First-principles data

Formula & Symmetry & System & Method & Defect formation energy [eV] \\
\hline
monoclinic Ga$_{5}$AlAs$_{2}$Sb$_{4}$ & Pm & neutral antimony self-interstitial, 24-atom cell, from the pure elements & r2SCAN & 3.48 \\